First-principles data

Cd2Hg3S3Se2(010) surface in Imm2, 8.5-Å-thick slab | r²SCAN+D3(BJ)-ATM | ionisation energy: 5.8 eV
InAuZrTe3(010) surface in P21/m, 4.1-Å-thick slab | HISS | ionisation energy: 6.0 eV
LaBiO2Te(100) surface in I4mm, 4.0-Å-thick slab | BEEF-vdW | ionisation energy: 4.6 eV
IrF3 (iridium(III) fluoride) in R-3c, (11-20) face, 4.9-Å-thick slab | r²SCAN+SOC | ionisation energy: 6.5 eV
Ga4AlP3Sb2 in Cm, (010) surface, 8.1 Å film | DFT-HSE06 | ionisation energy: 5.5 eV
LaSeCl in Pnma, (100) surface, 18.8 Å film | DFT (LDA) | ionisation energy: 6.0 eV
Na4GaI5(010) surface in C2/m, 9.1-Å-thick slab | DFT-HSE06 | ionisation energy: 5.7 eV
Ga2Se5 in C2/m, sheet, 2 layers | MGGAC | ionisation energy: 6.0 eV
NiO2 (nickel(IV) oxide), 2D sheet | optB88-vdW | ionisation energy: 8.8 eV
Rb2PdH4(100) surface in I4/mmm, 6.0-Å-thick slab | SOGGA | ionisation energy: 4.4 eV
AlB3N2P2 in Cm, 2D sheet, 2-layer stack | HSE12 (remark: doubtful) | ionisation energy: 6.2 eV
MgZn2O3(010) surface in Pmn21, 9.6-Å-thick slab | DFT-PBEsol | ionisation energy: 5.1 eV